Calculated properties

r²SCAN gives KNa2PS4 (I-42m) (remark: without LO-TO splitting) a top optical phonon of 535 cm-1.